Simulation summary

slab model of the orthorhombic Pca21 ZrO2 (011) surface (free-standing, 8 cation layers), 1×2 slab, polar c axis, OH⁻ and H⁺ adsorbed on the positive and negative faces respectively, 1 of each per 76 Å² cell; LDA on r2SCAN+rVV10 geometries (remark: not checked against measurements); energy of the crystal that it was cut from relative to the bulk monoclinic (P21/c) phase 40.1 meV per cation
T-phase (P42/nmc) HfO2 (110) film with 4 layers of metal ions and vacuum on both sides, indices in the a, b, c = 3.6, 3.6, 5.2 Å setting, adsorbate-free, no symmetry breaking allowed; HSE06 on r2SCAN+rVV10 geometries (remark: not checked against measurements); energy of the crystal that it was cut from relative to the bulk monoclinic (P21/c) phase 154.7 meV per cation
a free-standing (011) film of 3 cation layers cut from antipolar orthorhombic (Pbca) Hf0.5Zr0.5O2, indexed on a 10.0 × 5.2 × 5.1 Å cell, Hf and Zr in alternate planes, bare; PBEsol on r2SCAN+rVV10 geometries (remark: not checked against measurements); energy of the crystal that it was cut from relative to the bulk monoclinic (P21/c) phase 40.9 meV per cation